Computed values

When Ag migration by the vacancy mechanism in W2C (P-31m) (on W's site, paired with a vacancy of W, rich limits set by the pure elements or spontaneous vacancies, ignoring other compounds) is calculated with RPBE on r2SCAN geometries (remark: the same calculation in r2SCAN missed its lab check; diffusion in real samples may be far faster), the activation energy for diffusion including vacancy formation in the tungsten-rich limit is 4.23 eV and the activation energy for diffusion including vacancy formation in the carbon-rich limit is 4.18 eV. We ran PBEsol on r2SCAN geometries on vacancy-mediated molybdenum diffusion in Ti₅Si₃ (P6₃/mcm) (substitutional on the Ti site, paired with a Ti vacancy, chemical potentials limited by the elemental phases or spontaneous vacancy formation, competing compounds neglected) (remark: the same calculation in r2SCAN missed its lab check; a lower path may be missing; diffusion in real samples may be far faster) and found that its activation energy for diffusion including vacancy formation in the titanium-rich limit is 6.06 eV and its activation energy for diffusion including vacancy formation in the silicon-rich limit is 4.72 eV. When vacancy-mediated nickel diffusion in Mo (Im-3m) (substituting for Mo, as a complex with a vacant Mo site) is calculated with PBEsol on r2SCAN geometries (remark: the same calculation in r2SCAN missed its lab check on differences between solutes), the diffusion activation energy at the equilibrium vacancy concentration is 3.81 eV and the Q at fixed vacancy concentration is 0.83 eV. We ran r2SCAN on Si migration by the vacancy mechanism in HfN (Fm-3m) (on Hf's site, paired with a vacancy of Hf, rich limits set by the pure elements or spontaneous vacancies, ignoring other compounds) (remark: this method missed its lab check; diffusion in real samples may be far faster) and found that its activation energy for diffusion including vacancy formation in the hafnium-rich limit is 4.48 eV and its activation energy for diffusion including vacancy formation in the nitrogen-rich limit is 3.59 eV. When Si migration by the vacancy mechanism in MoN (Pnma) (on Mo's site, paired with a vacancy of Mo, axes b < c < a, rich limits set by the pure elements or spontaneous vacancies, ignoring other compounds) is calculated with PBEsol on r2SCAN geometries (remark: the same calculation in r2SCAN missed its lab check; the perfect host can distort, which makes this less sure; a structure wasn't relaxed in its final electronic state; may not be converged with the cell's size; diffusion in real samples may be far faster), the activation energy for diffusion including vacancy formation in the molybdenum-rich limit is 3.43 eV and the activation energy for diffusion including vacancy formation in the nitrogen-rich limit is 2.36 eV. We ran r2SCAN on vacancy-mediated zirconium diffusion in CuAl₂ (I4/mcm) (substitutional on the Al site, paired with an Al vacancy, chemical potentials limited by the elemental phases or spontaneous vacancy formation, competing compounds neglected) (remark: this method missed its lab check; an upper bound; diffusion in real samples may be far faster) and found that its activation energy for diffusion including vacancy formation in the copper-rich limit is 1.82 eV and its activation energy for diffusion including vacancy formation in the aluminum-rich limit is 2.06 eV. We ran RPBE on r2SCAN geometries on vacancy-mediated zinc diffusion in NiAl (Pm-3m) (substitutional on the Al site, paired with an Al vacancy, chemical potentials limited by the elemental phases or spontaneous vacancy formation, competing compounds neglected) (remark: the same calculation in r2SCAN missed its lab check; an upper bound; diffusion in real samples may be far faster) and found that its activation energy for diffusion including vacancy formation in the nickel-rich limit is 2.53 eV and its activation energy for diffusion including vacancy formation in the aluminum-rich limit is 3.57 eV. When vacancy-mediated tantalum diffusion in Mo₂N (I4₁/amd) (substitutional on the Mo site, paired with a Mo vacancy, chemical potentials limited by the elemental phases or spontaneous vacancy formation, competing compounds neglected) is calculated with optB86b-vdW on r2SCAN geometries (remark: the same calculation in r2SCAN missed its lab check; the host's order may not be its lowest; the perfect host can distort, which makes this less sure; a lower path may be missing; diffusion in real samples may be far faster), the activation energy for diffusion including vacancy formation in the molybdenum-rich limit is 2.96 eV and the activation energy for diffusion including vacancy formation in the nitrogen-rich limit is 2.70 eV. When vacancy-mediated tungsten diffusion in IrO₂ (P4₂/mnm) (substitutional on the Ir site, paired with an Ir vacancy, chemical potentials limited by the elemental phases or spontaneous vacancy formation, competing compounds neglected) is calculated with PBEsol on r2SCAN geometries (remark: the same calculation in r2SCAN missed its lab check; a lower path may be missing; diffusion in real samples may be far faster), the activation energy for diffusion including vacancy formation in the iridium-rich limit is 6.51 eV and the activation energy for diffusion including vacancy formation in the oxygen-rich limit is 3.86 eV. We ran PBEsol on r2SCAN geometries on vacancy-mediated manganese diffusion in RuAl (Pm-3m) (substitutional on the Al site, paired with an Al vacancy, chemical potentials limited by the elemental phases or spontaneous vacancy formation, competing compounds neglected) (remark: the same calculation in r2SCAN missed its lab check; the vacancy wasn't relaxed in its final electronic state; diffusion in real samples may be far faster) and found that its activation energy for diffusion including vacancy formation in the ruthenium-rich limit is 6.75 eV and its activation energy for diffusion including vacancy formation in the aluminum-rich limit is 8.00 eV. When vacancy-mediated ruthenium diffusion in TiN (Fm-3m) (substitutional on the Ti site, paired with a Ti vacancy, chemical potentials limited by the elemental phases or spontaneous vacancy formation, competing compounds neglected) is calculated with RPBE on r2SCAN geometries (remark: the same calculation in r2SCAN missed its lab check; diffusion in real samples may be far faster), the activation energy for diffusion including vacancy formation in the titanium-rich limit is 4.75 eV and the activation energy for diffusion including vacancy formation in the nitrogen-rich limit is 2.99 eV. When Mg migration by the vacancy mechanism in WC (P-6m2) (on W's site, paired with a vacancy of W, rich limits set by the pure elements or spontaneous vacancies, ignoring other compounds) is calculated with r2SCAN (remark: this method missed its lab check; may not be converged with the cell's size; diffusion in real samples may be far faster), the activation energy for diffusion including vacancy formation in the tungsten-rich limit is 9.30 eV and the activation energy for diffusion including vacancy formation in the carbon-rich limit is 8.84 eV. When vacancy-mediated cobalt diffusion in TiAl₃ (I4/mmm) (substitutional on the Al site, paired with an Al vacancy, chemical potentials limited by the elemental phases or spontaneous vacancy formation, competing compounds neglected) is calculated with PBEsol on r2SCAN geometries (remark: the same calculation in r2SCAN missed its lab check; diffusion in real samples may be far faster), the activation energy for diffusion including vacancy formation in the titanium-rich limit is 2.95 eV and the activation energy for diffusion including vacancy formation in the aluminum-rich limit is 3.49 eV. When vacancy-mediated nickel diffusion in ZrN (Fm-3m) (substitutional on the Zr site, paired with a Zr vacancy, chemical potentials limited by the elemental phases or spontaneous vacancy formation, competing compounds neglected) is calculated with RPBE on r2SCAN geometries (remark: the same calculation in r2SCAN missed its lab check; diffusion in real samples may be far faster), the activation energy for diffusion including vacancy formation in the zirconium-rich limit is 4.38 eV and the activation energy for diffusion including vacancy formation in the nitrogen-rich limit is 2.41 eV. We ran r2SCAN on vacancy-mediated silicon diffusion in TaC (Fm-3m) (substitutional on the Ta site, paired with a Ta vacancy, chemical potentials limited by the elemental phases or spontaneous vacancy formation, competing compounds neglected) (remark: this method missed its lab check; a saddle isn't fully relaxed; diffusion in real samples may be far faster) and found that its activation energy for diffusion including vacancy formation in the tantalum-rich limit is 6.77 eV and its activation energy for diffusion including vacancy formation in the carbon-rich limit is 6.14 eV. When Ru migration by the vacancy mechanism in V2N (P-31m) (on V's site, paired with a vacancy of V, rich limits set by the pure elements or spontaneous vacancies, ignoring other compounds) is calculated with r2SCAN (remark: this method missed its lab check; a lower path may be missing; diffusion in real samples may be far faster), the activation energy for diffusion including vacancy formation in the vanadium-rich limit is 4.96 eV and the activation energy for diffusion including vacancy formation in the nitrogen-rich limit is 3.32 eV. When Li migration by the vacancy mechanism in TaSi2 (P6222) (on Si's site, paired with a vacancy of Si, rich limits set by the pure elements or spontaneous vacancies, ignoring other compounds) is calculated with r2SCAN (remark: this method missed its lab check; a lower, disordered structure isn't counted; diffusion in real samples may be far faster), the activation energy for diffusion including vacancy formation in the tantalum-rich limit is 2.12 eV and the activation energy for diffusion including vacancy formation in the silicon-rich limit is 2.81 eV. We ran PBEsol on r2SCAN geometries on vacancy-mediated ruthenium diffusion in NbN (P-6m2) (substitutional on the N site, paired with a N vacancy, chemical potentials limited by the elemental phases or spontaneous vacancy formation, competing compounds neglected) (remark: the same calculation in r2SCAN missed its lab check; may not be converged with the cell's size; a lower path may be missing; diffusion in real samples may be far faster) and found that its activation energy for diffusion including vacancy formation in the niobium-rich limit is 3.32 eV and its activation energy for diffusion including vacancy formation in the nitrogen-rich limit is 5.98 eV. When vacancy-mediated tungsten diffusion in Rh (Fm-3m) (substituting for Rh, as a complex with a vacant Rh site) is calculated with PBEsol on r2SCAN geometries (remark: the same calculation in r2SCAN missed its lab check on differences between solutes), the diffusion activation energy at the equilibrium vacancy concentration is 4.50 eV and the Q at fixed vacancy concentration is 2.33 eV. We ran RPBE on r2SCAN geometries on Ag migration by the vacancy mechanism in TiC (Fm-3m) (on C's site, paired with a vacancy of C, rich limits set by the pure elements or spontaneous vacancies, ignoring other compounds) (remark: the same calculation in r2SCAN missed its lab check; diffusion in real samples may be far faster) and found that its activation energy for diffusion including vacancy formation in the titanium-rich limit is 2.69 eV and its activation energy for diffusion including vacancy formation in the carbon-rich limit is 3.19 eV. When Co migration by the vacancy mechanism in Ti2N (P42/mnm) (on Ti's site, paired with a vacancy of Ti, rich limits set by the pure elements or spontaneous vacancies, ignoring other compounds) is calculated with PBEsol on r2SCAN geometries (remark: the same calculation in r2SCAN missed its lab check; diffusion in real samples may be far faster), the activation energy for diffusion including vacancy formation in the titanium-rich limit is 5.89 eV and the activation energy for diffusion including vacancy formation in the nitrogen-rich limit is 3.68 eV. We ran RPBE on r2SCAN geometries on Al migration by the vacancy mechanism in Nb2N (P-31m) (on Nb's site, paired with a vacancy of Nb, rich limits set by the pure elements or spontaneous vacancies, ignoring other compounds) (remark: the same calculation in r2SCAN missed its lab check; diffusion in real samples may be far faster) and found that its activation energy for diffusion including vacancy formation in the niobium-rich limit is 5.49 eV and its activation energy for diffusion including vacancy formation in the nitrogen-rich limit is 4.27 eV. We ran PBEsol on r2SCAN geometries on Cu migration by the vacancy mechanism in HfC (Fm-3m) (on C's site, paired with a vacancy of C, rich limits set by the pure elements or spontaneous vacancies, ignoring other compounds) (remark: the same calculation in r2SCAN missed its lab check; diffusion in real samples may be far faster) and found that its activation energy for diffusion including vacancy formation in the hafnium-rich limit is 3.19 eV and its activation energy for diffusion including vacancy formation in the carbon-rich limit is 4.41 eV. When Al migration by the vacancy mechanism in TiB2 (P6/mmm) (on Ti's site, paired with a vacancy of Ti, rich limits set by the pure elements or spontaneous vacancies, ignoring other compounds) is calculated with RPBE on r2SCAN geometries (remark: the same calculation in r2SCAN missed its lab check; may not be converged with the cell's size; diffusion in real samples may be far faster), the activation energy for diffusion including vacancy formation in the titanium-rich limit is 10.21 eV and the activation energy for diffusion including vacancy formation in the boron-rich limit is 7.10 eV. We ran PBEsol on r2SCAN geometries on Si migration by the vacancy mechanism in CoSi2 (Fm-3m) (self-diffusion, rich limits set by the pure elements or spontaneous vacancies, ignoring other compounds) (remark: the same calculation in r2SCAN missed its lab check; an upper bound; diffusion in real samples may be far faster) and found that its activation energy for diffusion including vacancy formation in the cobalt-rich limit is 3.48 eV and its activation energy for diffusion including vacancy formation in the silicon-rich limit is 4.35 eV. When Li migration by the vacancy mechanism in Ta2N (P-31m) (on Ta's site, paired with a vacancy of Ta, rich limits set by the pure elements or spontaneous vacancies, ignoring other compounds) is calculated with optB86b-vdW on r2SCAN geometries (remark: the same calculation in r2SCAN missed its lab check; diffusion in real samples may be far faster), the activation energy for diffusion including vacancy formation in the tantalum-rich limit is 5.87 eV and the activation energy for diffusion including vacancy formation in the nitrogen-rich limit is 4.32 eV. We ran optB86b-vdW on r2SCAN geometries on vacancy-mediated cobalt diffusion in TaN (P-6m2) (substitutional on the Ta site, paired with a Ta vacancy, chemical potentials limited by the elemental phases or spontaneous vacancy formation, competing compounds neglected) (remark: the same calculation in r2SCAN missed its lab check; diffusion in real samples may be far faster) and found that its activation energy for diffusion including vacancy formation in the tantalum-rich limit is 6.17 eV and its activation energy for diffusion including vacancy formation in the nitrogen-rich limit is 3.50 eV. We ran optB86b-vdW on r2SCAN geometries on vacancy-mediated gold diffusion in TiSi₂ (Fddd) (substitutional on the Si site, paired with a Si vacancy, a < b < c setting, chemical potentials limited by the elemental phases or spontaneous vacancy formation, competing compounds neglected) (remark: the same calculation in r2SCAN missed its lab check; diffusion in real samples may be far faster) and found that its activation energy for diffusion including vacancy formation in the titanium-rich limit is 2.06 eV and its activation energy for diffusion including vacancy formation in the silicon-rich limit is 2.89 eV. When vacancy-mediated cobalt diffusion in Ti₂CN (I4₁/amd) (atomically ordered alloy, impurity substituting for titanium and paired with a vacant titanium site) is calculated with PBEsol on r2SCAN geometries (remark: the same calculation in r2SCAN missed its lab check; diffusion in real samples may be far faster), the activation energy of diffusion with equilibrium vacancies, referenced to bulk Ti is 9.54 eV. When vacancy-mediated nickel diffusion in Re (P6₃/mmc) (substituting for Re, as a complex with a vacant Re site) is calculated with PBEsol on r2SCAN geometries (remark: the same calculation in r2SCAN missed its lab check on differences between solutes), the diffusion activation energy at the equilibrium vacancy concentration is 5.34 eV and the Q at fixed vacancy concentration is 1.85 eV. When vacancy-mediated ruthenium diffusion in Os (P6₃/mmc) (substituting for Os, as a complex with a vacant Os site) is calculated with PBEsol on r2SCAN geometries (remark: the same calculation in r2SCAN missed its lab check on differences between solutes), the diffusion activation energy at the equilibrium vacancy concentration is 6.71 eV and the Q at fixed vacancy concentration is 3.23 eV. When vacancy-mediated copper diffusion in Ru (P6₃/mmc) (substituting for Ru, as a complex with a vacant Ru site) is calculated with optB86b-vdW on r2SCAN geometries (remark: the same calculation in r2SCAN missed its lab check on differences between solutes), the diffusion activation energy at the equilibrium vacancy concentration is 4.76 eV and the Q at fixed vacancy concentration is 1.82 eV.